Q: What does revTPSS give for a hydrogen interstitial defect ($\mathrm{H_{i}}$) in Y$_{3}$PdCu in No. 146?
A: The change in total magnetic moment of the cell on adding one H atom is 0.00 Bohr magnetons.

Q: What does r2SCAN give for a hydrogen interstitial defect ($\mathrm{H_{i}}$) in MgBeSi$_{2}$N$_{4}$ in No. 7?
A: The change in total magnetic moment of the cell on adding one H atom is 1 Bohr magnetons.

Task: estimate the r2SCAN result for a hydrogen interstitial defect ($\mathrm{H_{i}}$) in Ni$_{2}$ZnSi in No. 225.
Answer: change in total magnetic moment of the cell on adding one H atom 0.00 Bohr magnetons

Q: What does r2SCAN give for a hydrogen interstitial defect ($\mathrm{H_{i}}$) in TiTaC$_{2}$ in No. 141?
A: The change in total magnetic moment of the cell on adding one H atom is 0.00 Bohr magnetons.

Q: What does revTPSS give for interstitial H in NiZnAs in F-43m?
A: The change in total magnetic moment of the cell on adding one H atom is 0.00 Bohr magnetons.

Task: estimate the r2SCAN result for interstitial H in half-Heusler LiInSn in F-43m.
Answer: change in total magnetic moment of the cell on adding one H atom 0.00 Bohr magnetons

Q: What does r2SCAN give for a hydrogen interstitial defect ($\mathrm{H_{i}}$) in Ru$_{2}$GaGe in No. 225?
A: The change in total magnetic moment of the cell on adding one H atom is 0.00 Bohr magnetons.

Task: estimate the r2SCAN+rVV10 result for a hydrogen interstitial defect ($\mathrm{H_{i}}$) in chalcopyrite AgInTe$_{2}$.
Answer: change in total magnetic moment of the cell on adding one H atom 0.00 Bohr magnetons

Q: What does r2SCAN give for a hydrogen interstitial defect ($\mathrm{H_{i}}$) in ZrWC$_{2}$ in No. 166?
A: The change in total magnetic moment of the cell on adding one H atom is 0.00 Bohr magnetons.

Task: estimate the r2SCAN+rVV10 result for a hydrogen interstitial defect ($\mathrm{H_{i}}$) in BaSrBi$_{6}$ in No. 225.
Answer: change in total magnetic moment of the cell on adding one H atom 0.00 Bohr magnetons

Q: What does r2SCAN give for interstitial H in Mo2ReGeSi5 in I4mm?
A: The change in total magnetic moment of the cell on adding one H atom is 0.00 Bohr magnetons.

Q: What does r2SCAN+rVV10 give for a hydrogen interstitial defect ($\mathrm{H_{i}}$) in BaBi$_{4}$Te$_{4}$ in No. 164?
A: The change in total magnetic moment of the cell on adding one H atom is 0.00 Bohr magnetons.

Q: What does r2SCAN give for a hydrogen interstitial defect ($\mathrm{H_{i}}$) in orthorhombic ZnSnN$_{2}$ in No. 33?
A: The change in total magnetic moment of the cell on adding one H atom is 0.00 Bohr magnetons.

Task: estimate the r2SCAN result for a hydrogen interstitial defect ($\mathrm{H_{i}}$) in t-Fe$_{3}$B in No. 82.
Answer: change in total magnetic moment of the cell on adding one H atom 0.19 Bohr magnetons and decrease in total magnetic moment on adding one H atom -0.19 Bohr magnetons

Q: What does r2SCAN give for a hydrogen interstitial defect ($\mathrm{H_{i}}$) in YMg$_{2}$ Laves phase?
A: The change in total magnetic moment of the cell on adding one H atom is 0.00 Bohr magnetons.

Task: estimate the r2SCAN result for a hydrogen interstitial defect ($\mathrm{H_{i}}$) in CoRu$_{3}$As$_{8}$ in No. 10.
Answer: change in total magnetic moment of the cell on adding one H atom 0.00 Bohr magnetons

Task: estimate the r2SCAN result for a hydrogen interstitial defect ($\mathrm{H_{i}}$) in L12 FePd$_{3}$ in No. 221.
Answer: change in total magnetic moment of the cell on adding one H atom -0.22 Bohr magnetons and decrease in total magnetic moment on adding one H atom 0.22 Bohr magnetons

Q: What does r2SCAN give for interstitial H in HfAs2 in P4/nmm?
A: The change in total magnetic moment of the cell on adding one H atom is 0.00 Bohr magnetons.

Q: What does r2SCAN give for a hydrogen interstitial defect ($\mathrm{H_{i}}$) in Lu$_{6}$Ni$_{16}$Ge$_{7}$ in No. 225?
A: The change in total magnetic moment of the cell on adding one H atom is 0.00 Bohr magnetons.

Q: What does r2SCAN give for a hydrogen interstitial defect ($\mathrm{H_{i}}$) in ScMg$_{5}$ in No. 156?
A: The change in total magnetic moment of the cell on adding one H atom is 0.31 Bohr magnetons.

Task: estimate the r2SCAN result for a hydrogen interstitial defect ($\mathrm{H_{i}}$) in IrCuBe$_{2}$ in No. 225.
Answer: change in total magnetic moment of the cell on adding one H atom 0.00 Bohr magnetons

Task: estimate the r2SCAN result for a hydrogen interstitial defect ($\mathrm{H_{i}}$) in Mo$_{3}$N$_{2}$ in No. 166.
Answer: change in total magnetic moment of the cell on adding one H atom 0.00 Bohr magnetons

Q: What does r2SCAN give for a hydrogen interstitial defect ($\mathrm{H_{i}}$) in Ru$_{3}$Si in No. 123?
A: The change in total magnetic moment of the cell on adding one H atom is 0.00 Bohr magnetons.

Task: estimate the r2SCAN result for a hydrogen interstitial defect ($\mathrm{H_{i}}$) in Co$_{2}$BeSi in No. 225.
Answer: change in total magnetic moment of the cell on adding one H atom 0.10 Bohr magnetons

Q: What does r2SCAN give for a hydrogen interstitial defect ($\mathrm{H_{i}}$) in gamma-Nb$_{4}$N$_{3}$ in No. 139?
A: The change in total magnetic moment of the cell on adding one H atom is 0.00 Bohr magnetons.

Task: estimate the r2SCAN result for a hydrogen interstitial defect ($\mathrm{H_{i}}$) in Pt$_{4}$Al$_{3}$Ge$_{4}$ in No. 166.
Answer: change in total magnetic moment of the cell on adding one H atom 0.00 Bohr magnetons

Q: What does r2SCAN give for interstitial H in NiPtSi2 in Pmn21?
A: The change in total magnetic moment of the cell on adding one H atom is 0.00 Bohr magnetons.

Q: What does r2SCAN give for a hydrogen interstitial defect ($\mathrm{H_{i}}$) in TmPdAs in No. 62 (remark: 4f moments left out)?
A: The change in total magnetic moment of the cell on adding one H atom is 0.00 Bohr magnetons.

Task: estimate the r2SCAN result for a hydrogen interstitial defect ($\mathrm{H_{i}}$) in TaVC$_{2}$ in No. 141.
Answer: change in total magnetic moment of the cell on adding one H atom 0.08 Bohr magnetons

Q: What does r2SCAN give for a hydrogen interstitial defect ($\mathrm{H_{i}}$) in Y$_{2}$NiSi in No. 38?
A: The change in total magnetic moment of the cell on adding one H atom is 0.00 Bohr magnetons.

Task: estimate the revTPSS result for a hydrogen interstitial defect ($\mathrm{H_{i}}$) in MnP-type NiSi in No. 62.
Answer: change in total magnetic moment of the cell on adding one H atom 0.00 Bohr magnetons

Q: What does r2SCAN give for interstitial H in Co2SnGe in P21/c?
A: The change in total magnetic moment of the cell on adding one H atom is 1 Bohr magnetons.